DFT results

bare Ir(111), surface Ir atom (bonded to 9 Ir, and to C of the adsorbate; 0.1 Å above the adsorbate-free surface's top heavy atom) beside intact adsorbed acetylacetone (enol), coverage 0.98 per nm² | PBEsol ΔSCF on r2SCAN+rVV10 geometries (remark: its lab check passed, but had no case like this) | Ir 4f7/2 binding energy (referenced to the Fermi level, calibrated to one measured line): 60.40 eV | Ir 4f7/2 binding energy shift relative to the substrate peak: -0.41 eV